FeB-type TiB, (010) surface, t_film = 9.1 Å | DFT (PBEsol) | mean NN distance 2.024 Å | separation of the film's two opposite outermost atomic planes 7.685 Å | separation of the closest pair of atoms 1.714 Å
Tl4C2TeSe in R3m | AM05 (remark: doubtful: it includes the strain energy of another functional's geometry) | formation enthalpy 0.86 eV/atom
ZnO, thin (10-10)-oriented layer, t ≈ 14 Å, outermost Zn atoms replaced with Ni | DFT (PBE) | net magnetization 0.20 μB per atom
Sb2SSeTe in R3m, sheet, 1 layer | PBE+D3(BJ) (remark: doubtful) | electron affinity χ 4.45 eV